First-principles data

hybrid DFT (HSE06) predicts that a Bi–Zn defect pair (BiSi–ZnSi) in silicon (charge 0, spin 1/2, about Cs symmetry, nucleus: Si with 3 Si at 2.33 to 2.35 Å and 1 Bi at 2.63 Å, 6.25 Å from the atom with the most spin) (remark: probably depends on the cell's size; the isotropic part lacks core polarization) has a ²⁹Si A-tensor principal component of least magnitude of 1.73 MHz, a ²⁹Si hyperfine parameter A_2 (principal values ordered by magnitude) of 1.82 MHz and a largest-magnitude principal value of the ²⁹Si hyperfine tensor of -9.42 MHz.
hybrid DFT (HSE06) gives a B–B defect pair (BC–BSi) in 3C-silicon carbide (3C polytype, charge -1, spin 1/2, about C3v symmetry, nucleus: Si with 4 C at 1.89 to 1.90 Å, 4.66 Å from the atom with the most spin, mean of 3 alike) (remark: the isotropic part lacks core polarization) a ²⁹Si A-tensor principal component of least magnitude of -22.5 MHz, a ²⁹Si hyperfine parameter A_2 (principal values ordered by magnitude) of -23.0 MHz and a largest-magnitude principal value of the ²⁹Si hyperfine tensor of -33.9 MHz.
hybrid DFT (HSE06) gives a vacancy of Ge next to a vacancy of Si in zinc-blende SiGe [F-43m] (an ordered alloy, charge +1, spin 1/2, about Cs symmetry, nucleus: Si with 4 Ge at 2.40 Å, 11.8 Å from the atom with the most spin) (remark: rough, as it's sensitive to the k-mesh; the isotropic part lacks core polarization) a ²⁹Si A-tensor principal component of least magnitude of -8.72 MHz, a ²⁹Si hyperfine parameter A_2 (principal values ordered by magnitude) of -9.36 MHz and a largest-magnitude principal value of the ²⁹Si hyperfine tensor of -11.4 MHz.